| formula | symmetry | case | method | remark | result |
|---|---|---|---|---|---|
| Co(CH$_2$CHCH$_2$)(CO)$_2$* → Co(CO)$_2$* + CH$_2$CHCH$_2$* on Co(0001) | - | - | harmonic transition-state theory on optB88-vdW//rev-vdW-DF2 | the same calculation in rev-vdW-DF2 missed its lab check on barriers | log10 k$_f$(200 °C) in s⁻¹ 8.0; log10 k$_f$(300 °C) in s⁻¹ 8.8; log10 k$_f$(400 °C) in s⁻¹ 9.4; log10 of the reverse rate coefficient in s⁻¹ per surface site at 300 °C, for unit coverages of the reacting species 7.9 |
| As$_2$Se$_3$ | C2/m | point defect $\mathrm{Na_{i}}$ | DD-RSH-CAM | - | d$_{NN}$(Na–Se) at q = +1 2.79 angstrom |
| Cl-loss channel forming TaH⁻ in DEA to gaseous TaHCl | - | - | CCSD(T)//ωB97X-D3(BJ) | not checked against measurements; a ground state's spin is unsure | thermochemical threshold E$_{th}$(0 K) 3.92 eV |
| RuCl2(CO)2(ads) → RuCl(CO)2(ads) + Cl(ads) on the Ru(0001) surface | - | - | RPBE//rev-vdW-DF2 | - | forward barrier E$_a$,fwd, referenced to the adsorbed reactant 0.08 eV |
| t-phase (P42/nmc) ZrO$_2$ with Al and Si dopants on 6.25% and 3.12% of the cation sites and compensating vacancies on 1.56% of the O sublattice | - | stress-free, one quasi-random Zr29Al2SiO63 cell | r²SCAN+rVV10 | the tetragonal cell is distorted, and is tetragonal only on average | cell volume per cation 33.24 Å3 |
| amorphous SiO$_2$ containing one OH for every six silicon atoms (simulated as Si$_{36}$O$_{75}$H$_6$) | - | reaction Si-OH + NH3 → Si-NH2 + H2O of one molecule with one Si-OH bond, at one 1.61 Å bond picked as typical, with the attacked Si bonded to 4 O, and the leaving O to 1 H and 1 Si at an angle of 119° to the bond, in the product | r²SCAN+rVV10 | the glass is a bond-switching model | net charge on the attacked Si by Bader partitioning 3.23 e; Bader charge of the nitrogen from the molecule -1.67 e |
| zinc-blende SiGe | F-43m | S on Si's site, an ordered alloy, in its lowest form at each charge | DD-r²SCAN | not checked against measurements | relaxation volume in charge state 0 4.4 Å3; biaxial strain coefficient of the formation energy, (001) plane, tensile strain positive, charge state q = 0 -31 meV/%; strain coefficient of the formation energy for uniaxial stress along [110], tension positive, charge state q = 0 -15 meV/% |
| reaction of adsorbed MoNF$_2$ with adsorbed H to produce adsorbed MoNF and HF on the Mo/N-terminated (001) surface of β-Mo$_2$N | - | - | RPBE//rev-vdW-DF2 | this method puts whole depositions too far uphill | reaction energy for separately adsorbed reactants and products 1.23 eV |
| supported Ir_2 cluster on bare TiN(100) | - | unreacted with the surface | PBEsol | the same calculation in r2SCAN+rVV10 missed its lab check | energy of the heaped or upright form less the flat-lying form 1.56 eV |
| gaseous InMe3(PMe3) | - | name: trimethyl(trimethylphosphine)indium | ωB97M-V without VV10//ωB97X-D3(BJ) | - | molecular dipole moment 5.15 D |
| dissociation of aqueous [NbOF$_2$(OH)(H$_2$O)$_2$] into H⁺ and [NbOF$_2$(OH)$_2$(H$_2$O)]⁻ | - | - | PBE0-D3(BJ)/SMD//B3LYP-D4 with 12 explicit outer waters | the same calculation in ωB97M-V/SMD missed its lab check; the method's mean absolute error on like measurements is 2.2 log units | dissociation constant (pKa, 25 °C) 2.7 |
| otherwise uncovered (001) face of silicon in its 2×1 reconstruction | - | band of the bend of SiH bonded to three Si (4 modes per cell) at the reacting site before the step H* + H* → H2(g) (at the two atoms of one dimer (Si-H and Si-H)), 2.4 nm² cell | PBEsol | not checked against measurements | I$_{IR}$ per cell (E ⊥ surface) 0.1 km/mol |